[HSE06 hybrid DFT] monoclinic Sc3LuH4O4Se4 (#8): mean Lu–neighbor distance (3 nearest neighbors) = 2.305 Å, mean Sc–neighbor distance (3 nearest neighbors) = 2.209 Å